| formula | symmetry | theory | remark | ε_s | measured |
|---|---|---|---|---|---|
| rubidium lutetium oxide (RbLuO2) | R-3m | r²SCAN | - | 14 | - |
| AuCrSe2 | R-3m | r2SCAN and PBEsol+U | - | 13 | - |
| CoMnS2 | P-4m2 | r2SCAN+U+rVV10 and HSE06 | - | 10 | - |
| thorium copper phosphide (ThCu2P2) | P-3m1 | r²SCAN | - | 30 | - |
| PbCl2-type barium dibromide | - | r2SCAN and r2SCAN+rVV10 | - | 9 | - |
| magnesium sulphide | R3m | r²SCAN | - | 6 | MgS (rock salt, Fm-3m): static permittivity = 11 |
| Pb4(CO3)Cl6·H2O | P2_1/m | r2SCAN and r2SCAN+rVV10 | - | 30 | - |
| rubidium gadolinium copper selenide (RbGd2CuSe4) | Cmcm | r2SCAN+rVV10 and PBEsol | - | 15 | - |
| α-bismuth tetratitanate | - | r²SCAN | - | 56 | static permittivity = 51 (microwave dielectric ceramic) |
| La4O4Se3 | Amm2 | r²SCAN | - | 24 | - |
| calcium zinc tungsten nitride (Ca2ZnWN4) | Pmn2_1 | r²SCAN | - | 12 | - |
| potassium sodium chromium fluoride (K2NaCrF6) | Fm-3m | r2SCAN+U and HSE06 | has imaginary modes | 7 | - |
| monoclinic cobalt metagermanate | - | r2SCAN+U and HSE06 | - | 9 | - |
| rubidium magnesium hydride (Rb3MgH5) | I4/mcm | r²SCAN | - | 8 | - |
| BaAsSe3 | P2_1/c | r2SCAN and r2SCAN+rVV10 | - | 10 | - |
| strontium zirconium nitride (SrZrN2) | R-3m | r²SCAN | - | 178 | - |